Calculated properties

| Compound | Symmetry | Case | Functional | Result |
|---|---|---|---|---|
| ScPb2TaO6 | Amm2, #38 | -0.5% uniaxial strain along [001] | r²SCAN+rVV10 | computed lowest direct bandgap 3.221 eV |
| CaCl2-type CaBr2 | Pnnm, #58 | -0.5% uniaxial strain along [010] | DFT (PBEsol) | energy relative to the unstrained structure 0.045 meV atom⁻¹; uniaxial stress (tension positive) -0.076 GPa |
| Cd2HfSnO6 | C2/m, #12 | - | DFT-LDA | atomic volume 12.0 Å³/atom |
| SnGeSi14 | P-4m2 | - | GFN1-xTB (tight binding) | modulus of rigidity (Hill average) 41.60 GPa; isotropic Young's modulus in the Voigt–Reuss–Hill (VRH) scheme 106.8 GPa; elastic tensor component C11 143.0 GPa; elastic tensor component C12 41.42 GPa; elastic tensor component C13 61.72 GPa; elastic tensor component C33 123.1 GPa |